DFT results

Task: estimate the HSE06 result for Mg substituting for Sn in IrSn₂ (Fm-3m) (1 in every 16 substituted).
Answer: DOS within ~0.4 eV of EF 0.386 states/eV per atom

Q: What does HSE06 give for Ti₆VSb₂ (P-62m)?
A: The DOS within ~0.4 eV of EF is 0.678 states/eV per atom.

Q: What does r2SCAN give for Mg substituting for Al in γ-TiAl (P4/mmm) (25% Mg)?
A: The DOS within ~0.4 eV of EF is 0.895 states/eV per atom.

Q: What does r2SCAN give for a neutral Li self-interstitial in RbLiHgF₆ (P312) (periodic cell with 27 atoms)?
A: The DOS within ~0.4 eV of EF is 0.437 states/eV per atom.

Q: What does r2SCAN give for Mg₃WPt₁₂ (P4/mmm)?
A: The DOS within ~0.4 eV of EF is 0.660 states/eV per atom.

Task: estimate the HSE06 result for Zr substituting for La (next to 7 Ga) in La₄RhGa₃ (Pmm2) (1 in every 16 substituted).
Answer: DOS within ~0.4 eV of EF 0.708 states/eV per atom

Q: What does OFR2 give for Zr substituting for Ti (7-fold site) in Ti₅Se₄ (I4/m) (1 in every 15 substituted)?
A: The DOS within ~0.4 eV of EF is 0.777 states/eV per atom.

Q: What does HSE12s give for Ca₂PtPd₃Al₄ (P-4m2)?
A: The DOS within ~0.4 eV of EF is 0.383 states/eV per atom.

Q: What does r2SCAN give for the neutral Cu vacancy (next to 7 Cu, 1 Ni and 4 Pt) in Pt₃NiCu₄ (Amm2) (periodic cell with 32 atoms)?
A: The DOS within ~0.4 eV of EF is 0.800 states/eV per atom, the spin polarization around the Fermi energy is -32.15 %, the net spin magnetic moment per cell is 3.757 μB and the largest local spin magnetic moment μ_spin is 0.766 μB.

Q: What does PBEsol give for FeCo₃Pt₄Ni₆ (Pm)?
A: The DOS within ~0.4 eV of EF is 1.236 states/eV per atom, the spin polarization around the Fermi energy is -61.56 %, the largest local spin magnetic moment μ_spin is 2.841 μB and the ΔE_mix vs. R-3m Co₂Pt₂Ni₃ and R-3m Fe₂Pt₂Ni₃ is -4.741 meV atom⁻¹.

Q: What does LDA give for ordered SnZnTe₁.₇₅Se₀.₂₅ (Cm) (remark: doubtful)?
A: The DOS within ~0.4 eV of EF is 0.118 states/eV per atom.

Q: What does r2SCAN+SOC give for LiMgLa₂Rh₂Si₄ (C222)?
A: The DOS within ~0.4 eV of EF is 0.572 states/eV per atom and the ΔE_mix vs. I-4m2 MgLaRhSi₂ and I-4m2 LiLaRhSi₂ is 12.22 meV atom⁻¹.

Task: estimate the r2SCAN result for the neutral Pt vacancy (site 1 of 5) in Pt₅Pd₇ (Cm) (periodic cell with 36 atoms).
Answer: DOS within ~0.4 eV of EF 1.508 states/eV per atom

Task: estimate the PBEsol result for Pb substituting for Ga in Rh₂Ga₂Ge (P-3m1) (1 in every 12 substituted).
Answer: DOS within ~0.4 eV of EF 0.479 states/eV per atom

Task: estimate the HSE06 result for RuNi₅ (Amm2).
Answer: DOS within ~0.4 eV of EF 0.361 states/eV per atom, spin polarization around the Fermi energy -31.02 % and largest local spin magnetic moment μ_spin 1.782 μB

Task: estimate the r2SCAN+SOC result for ordered Ta₁.₅Nb₀.₅WRu (Pmm2).
Answer: DOS within ~0.4 eV of EF 0.479 states/eV per atom

Q: What does HISS+SOC give for Zn substituting for Si in BaSi₂ (P6/mmm) (1 in every 24 substituted)?
A: The DOS within ~0.4 eV of EF is 0.334 states/eV per atom.

Task: estimate the GAM result for Pd substituting for Ta in TaSi2 (P3112) (1 in 9).
Answer: DOS within ~0.4 eV of EF 0.292 states/eV per atom

Q: What does HSE06 give for Hf substituting for Mo (next to 1 Mo, 3 Ta and 4 W) in Ta₂W₃Mo₄ (P-3m1) (1 in every 16 substituted)?
A: The DOS within ~0.4 eV of EF is 0.346 states/eV per atom.

Q: What does HSE06 give for Ag substituting for Cu in NbMo4Pt2Cu (P-4m2) (1 in 4)?
A: The DOS within ~0.4 eV of EF is 0.563 states/eV per atom.

Task: estimate the r2SCAN result for I substituting for Te (site 1 of 2) in Y8GeP3Te4 (R-3m) (1 in 8).
Answer: DOS within ~0.4 eV of EF 0.339 states/eV per atom

Task: estimate the HSE06 result for a neutral W-on-Ta antisite in Ta2WMo2Si3 (C2/c) (32-atom cell).
Answer: DOS within ~0.4 eV of EF 0.366 states/eV per atom

Task: estimate the v2-sregTM result for the neutral Zr vacancy in ZrGa₂Al (I-4m2) (periodic cell with 36 atoms).
Answer: DOS within ~0.4 eV of EF 0.339 states/eV per atom

Task: estimate the HSE06 result for the neutral Sn vacancy in AgGa₆Sn (P4/mmm) (periodic cell with 32 atoms).
Answer: DOS within ~0.4 eV of EF 0.348 states/eV per atom